Calculated properties

S substituting for Rh at the Σ3 (111)[1-10] symmetric tilt grain boundary in CsCl-type RhAl, one solute atom per 0.61 nm²
functional: GGA-PBEsol
remark: not checked against measurements; the solute relaxes over 1 Å off that site
minimum segregation energy over all sites, relative to a substitutional site in bulk RhAl (negative if bound): -1.76 eV